Calculated properties

[r2SCAN] PbMnO4B [Pnma, no. 62]: bulk elastic modulus = 65 GPa